Calculated properties

At the r²SCAN+D3(BJ) level, Cl substituting for Se (site 1 of 3) in monoclinic As2Se3 in P21/c (1 in 24) shows a substitutional energy of 0.34 eV.
At the r²SCAN level, the point defect Ga_Cd (site 2 of 2) in Cd₂Zn₃Te₅ in No. 8 (1-in-6 replacement) shows a lattice parameter a of 14.81 Å, a b of 4.420 Å, a c of 10.89 Å, a ⟨d⟩ from the doped site to its 4 NNs of 2.803 Å and a relative variation of the volume per atom of 0.043 %.
According to HSE, the (010) surface plane of La₂Co₂Ge₂N in No. 12 (3.9-Å-thick slab) has a work function Φ of 3.58 eV.
According to HSE, ScAuZnAl in No. 216 has a density of states within about 0.2 eV of the Fermi energy of 0.237 states/eV per atom and a mean magnitude of the group velocity on the Fermi surface of 10.13 10⁵ m/s.
According to DFT-LDA, the (11-20) surface of Ga2Al2NP3 in R3m (7.3 Å film) has an IP of 5.67 eV.
According to HSE12, La₃BiO in No. 166 has a density of states within about 0.4 eV of the Fermi energy of 0.809 states/eV per atom.
According to r²SCAN, Zn₂Al₇ in No. 162 has a cell volume per atom of 15.7 Å3/atom.
At the GGA-PBEsol level, Be₂Mg₄TeSe₂S₃ in No. 8 shows a me* of 0.25 m_e.
At the GGA-PBEsol level, the point defect F_O in Cs₂IrOCl₅ in No. 63 (1-in-4 replacement) shows a calculated largest gap near EF of 0.704 eV and a calculated energy of the lowest unoccupied state relative to the highest occupied state of 0.000 eV.
At the PBEsol+D3(BJ) level, the neutral point defect V_Mg (next to 1 Se and 3 Te) in Mg₂Zn₃Se₄Te in No. 160 (pure-element reservoirs, 40-atom supercell) (remark: doubtful: it includes the strain energy of another functional's geometry) shows an E_f of 3.09 eV.
According to r²SCAN+SOC, the point defect Lu_La in rhombohedral LaCuO₃ (1-in-8 replacement) (remark: doubtful: it includes the strain energy of another functional's geometry) has a substitutional energy of 0.82 eV.
According to HISS, CdHgSSe in Pmn21 has a calculated smallest direct gap of 1.288 eV and an orientationally averaged effective hole mass (harmonic average) of 0.292 m_e.
At the AM05 level, LaGa2 in P6/mmm shows a density of states within about 0.4 eV of the Fermi energy of 0.609 states/eV per atom.
At the r²SCAN+D3(BJ) level, a sheet of WSSe in Pnma (3 layers) (remark: doubtful) shows a me* of 0.58 m_e.
At the SCAN+rVV10 level, the point defect Ti_W in orthorhombic tungsten trioxide in No. 60 (1-in-8 replacement) (remark: doubtful: the k-mesh, or the interpolation on it, may be too coarse) shows a cell spin magnetic moment of 1.999 Bohr magnetons and a largest local spin magnetic moment μ_spin of 0.320 Bohr magnetons.
At the mBEEF level, the (11-20) surface of Li4SrAs2 in R-3m (10.9 Å film) shows an IP of 4.15 eV.
According to HSE03, La₅Ag₂Zn in No. 140 has a density of states within about 0.4 eV of the Fermi energy of 0.987 states/eV per atom.
At the r²SCAN level, the neutral point defect Pt_Al (next to 6 Al and 6 Cu) in PtCu₃Al₃ in No. 160 (pure-element reservoirs, 28-atom supercell) (remark: doubtful) shows an E_f of -1.15 eV.
At the PET-OMat-S (machine-learned potential) level, AuCu₅Sn₆ in No. 162 shows a compression modulus of 70 GPa.
At the optB86b-vdW level, Pd₂MnTe₄ in No. 141 shows a density of states within about 0.4 eV of the Fermi energy of 0.663 states/eV per atom, a spin polarization near the Fermi level of -12.60 % and a largest local spin magnetic moment μ_spin of 2.918 Bohr magnetons.
At the WC level, cubic Pt₃Al shows a density of states within about 0.4 eV of the Fermi energy of 0.588 states/eV per atom.
At the mBEEF level, Nb₂Ta₃Al in No. 166 shows a density of states within about 0.4 eV of the Fermi energy of 0.849 states/eV per atom.
According to DFT-LDA, Fe6Co3PtNi2 in P4/mmm (remark: doubtful: it includes the strain energy of another functional's geometry) has a ΔEf of 0.05 eV per atom.
According to r²SCAN+D3(BJ)-ATM, the point defect As_O (3-fold site) in Ba₃WO₆ (tribarium tungstate) in No. 12 (1-in-24 replacement) has a cell spin magnetic moment of 1 Bohr magnetons and a largest local spin magnetic moment μ_spin of 0.509 Bohr magnetons.